DFT results

| crystal | symmetry | method | remark | result |
|---|---|---|---|---|
| tetragonal PbScLa | I4/mmm, no. 139 | PET-OMAD-S (machine-learned potential) | - | lowest ω$_{opt}$(Γ) (< 0 if imaginary) 46.56 cm⁻¹ |
| trigonal NbSSe | P3m1, no. 156 | DFT-LDA | doubtful: it includes the strain energy of another functional's geometry | heat of formation -1.07 eV/atom |